According to HSE06 on r²SCAN geometries, a Zn atom (neighbours O at 1.97, 2.03, 2.05 and 2.10 Å; H at 1.76 Å; nearest metal Ga at 3.12 Å; 1.76 Å from the defect) at interstitial H (charge 0; as H on metal; nearest metals Zn at 1.7 Å, Zn at 1.8 Å, In at 3.0 Å, Zn at 3.1 Å and Ga at 3.5 Å) in InGaZnO4 (amorphous, low density, 5.24 g/cm³) (remark: a learned potential made the glass; the structure isn't a minimum in HSE06; the isotropic part lacks core polarization; this form is never the stable one in HSE06) has an isotropic HFCC of ⁶⁷Zn of -63.4 MHz, a principal value of A(⁶⁷Zn) with the smallest magnitude of -48.9 MHz, an intermediate-magnitude principal value of the ⁶⁷Zn hyperfine tensor of -63.1 MHz and a largest-magnitude principal value of the ⁶⁷Zn hyperfine tensor of -78.2 MHz.

At the r²SCAN+rVV10 level, the reaction O-[C3H9Si]* + MoOF4 → O-MoOF3* + [C3H9Si]F at a full inhibitor layer of (dimethylamino)trimethylsilane (bound by SiMe3(NMe2) + H* → SiC3H9* + C2H7N; 2.8 per nm²) on amorphous SiO2 with 4.1×10¹⁴ OH/cm² (1.45 nm² of surface per supercell) (remark: not checked against measurements; one patch of a glass that a learned potential made; the separated products may be too high; the slab has a lower form) shows a ΔE, separated reactants → separated products of 0.01 eV.